DFT results

C10H16ClCuN4S2 [C2/c] by r2SCAN+rVV10 => volume 10.5 Å³ per atom
AcHI [#166] by r2SCAN+rVV10 => electrons per atom (filled shells, Ac 6d) 2.0, electrons per atom (filled shells, Ac 5f) 0.3, band centre from the Fermi level (filled shells, Ac 5f) -4.15 eV, electrons per atom (filled shells, H 1s) 1.1, band centre from the Fermi level (filled shells, H 1s) -5.38 eV, electrons per atom (filled shells, I 5p) 5.1
Ga₃InY₃ [#12] by r2SCAN => electrons per atom (filled shells, Ga 4s) 1.1, band centre from the Fermi level (filled shells, Ga 4s) -6.44 eV, electrons per atom (filled shells, Ga 4p) 2.4, band centre from the Fermi level (filled shells, Ga 4p) -2.29 eV
C₁₃H₉BrN₂O₂ [#4] by r2SCAN with spin–orbit coupling => valence spin splitting 0.00 meV, conduction spin splitting 0.00 meV
LaO(O2) [Cmcm] by r2SCAN => bulk modulus 98 GPa
Au₂BaSiSeS₃ [#1] by r2SCAN+rVV10 => hole mass (at 12° from [1−1−1]) 0.29 m_e, hole mass (at 13° from [01−1]) 0.44 m_e, hole mass (at 7° from a) 1.6 m_e
neptunium pentafluoride [#15] by r2SCAN+rVV10 => volume 15.6 Å³ per atom
PuHgI₂ [#160] by HSE06 => calculated band gap 0.00 eV
PtNi₃Co₄ [#51] by r2SCAN => mean Bader charge (Co) 0.26 e, mean Bader charge (Ni) -0.06 e, mean Bader charge (Pt) -0.86 e
ZnTlCsBr₄ [#11] by r2SCAN+rVV10 => nearest neighbours (Zn–Br) 2.38 Å, nearest neighbours (Tl–Br) 3.27 Å, nearest neighbours (Cs–Br) 3.53 Å
Ac6NpO12 [R-3] by r2SCAN => energy above hull 0.0 meV/atom, cohesive energy 6.75 eV/atom, density 8.58 g/cm³, formation energy with spin-orbit coupling -3.628 eV/atom
SrCaAl2Si2N6 [P1] by r2SCAN => mean Bader basin volume (Sr) 16.2 Å³, mean Bader basin volume (Ca) 12.5 Å³, mean Bader basin volume (Al) 3.8 Å³, mean Bader basin volume (Si) 3.3 Å³, mean Bader basin volume (N) 16.9 Å³
PdMn₂CsBr₈ [#2] by r2SCAN+U+rVV10 shifted to the HSE06 gap => refractive index at long wavelengths 2.31, electronic permittivity 5.32, refractive index at 589 nm 2.28, birefringence at long wavelengths 0.107, birefringence at 589 nm 0.659, onset of direct absorption at 1 per μm 1.35 eV
Zn₅La₄Sr [#123] by r2SCAN => bulk modulus 44 GPa
Cu₄IrSc₅ [#123] by r2SCAN => resistivity times mean free path along worst axis 14.4 ×10⁻¹⁶ Ω m²
ordered Hf₀.₈Ti₀.₂N [#166] by r2SCAN => volume 11.2 Å³ per atom
Zn₄PbSiTeO₁₀ [#62] by r2SCAN => electron effective mass 0.95 electron masses
Nb₇O₁₃ [#2] by r2SCAN => mean Bader basin volume (Nb) 10.6 Å³, mean Bader basin volume (O) 12.5 Å³
Tl2CuMnBr5 [Cmc21] by r2SCAN+U+rVV10 => electron density of states mass 1.3 m_e, effective density of conduction states at 300 K 3.8e+19 per cm³, distance to the next conduction band of its spin 0.57 eV, hole mass 3.7 m_e, hole density of states mass 5.3 m_e, effective density of valence states at 300 K 3e+20 per cm³
PaScMnO₆ [#149] by r2SCAN+U => quadrupole coupling size (Sc) 11.6 MHz, highest NQR line (Sc) 2.49 MHz, field gradient Vzz (O) 6.97 ×10²¹ V/m², field gradient's asymmetry (O) 0.39, quadrupole coupling size (O) 4.31 MHz, highest NQR line (O) 1.26 MHz
ZnAgLaAs₂ [#156] by r2SCAN shifted to the HSE06 gap => refractive index at 589 nm (across c) 4.66, refractive index at 589 nm (along c) 4.79
MgY₂GeC [#123] by r2SCAN => states at the Fermi level per eV per atom of its element (Y 4d) 0.12, states at the Fermi level per eV per atom of its element (Ge 4s) 0.003, states at the Fermi level per eV per atom of its element (Ge 4p) 0.086, states at the Fermi level per eV per atom of its element (C 2p) 0.054
Al₃Ga₈Sr₃ [#71] by r2SCAN => permittivity at 633 nm (ε1) -4.3, permittivity at 633 nm (ε2) 32
Cs6Au2I3Cl [C2/m] by r2SCAN+rVV10 => field gradient Vzz (Cl) -0.27 ×10²¹ V/m², field gradient's asymmetry (Cl) 0.26, quadrupole coupling size (Cl) 0.535 MHz, highest NQR line (Cl) 0.271 MHz
Mg₂CaGe [#129] by r2SCAN => interband ε2 (3 eV) 9.9, interband ε2 (5 eV) 4.4
beta-antimony tetroxide [#15] by r2SCAN => elastic constant (C46) -8.0 GPa
CrNiBaS₃ [#63] by HSE06 => calculated least direct gap 0.64 eV
C14H17NO2S3 [P-1] by r2SCAN+rVV10 => distance to the next valence band 0.00 eV
Al₂Pd₈Sb [#12] by r2SCAN => calculated band gap 0.00 eV
C36H44 [P-1] by r2SCAN+rVV10 shifted to the HSE06 gap => refractive index at 589 nm (at 36° from b) 1.60, refractive index at 589 nm (at 32° from c) 1.86, refractive index at 589 nm (at 33° from a) 2.54
SnEu₂S₄ [#55] by r2SCAN+rVV10 => mean Bader basin volume (Eu) 19.4 Å³, mean Bader basin volume (Sn) 16.3 Å³, mean Bader basin volume (S) 28.0 Å³
Ti2Nb5Mo [I4/mmm] by r2SCAN => states at the Fermi level 1.39 per eV per atom